Simulation summary

When orthorhombic Sc2SrTe4 [Pnma, #62] is calculated with r2SCAN+rVV10 and r2SCAN, the Fröhlich α (electrons) is 0.936, the polaronic binding energy of a conduction electron is 25 meV, the electron effective mass including polaronic renormalisation is 0.66 mₑ, the Fröhlich polaron coupling constant for holes is 0.846, the stabilisation energy of the hole polaron is 23 meV and the hole polaron effective mass is 0.54 mₑ.